Within GGA-PBEsol, the (10-11) surface plane of IrCo (R-3m, No. 166) (4.5 Å thick film) is found to have a specific surface energy of 2.83 J m⁻².
Within GGA-PBEsol, Mg_Mn in theta-manganese mononitride (substituted fraction x = 1/16) is found to have a near-Fermi-level density of states (DOS, window half-width ≈ 0.4 eV) of 0.514 states/eV per atom, an electron spin polarization in an energy window around E_F of 0.32 %, a total spin moment per cell of 4.279 μ_B and a maximum local spin moment of 2.798 μ_B.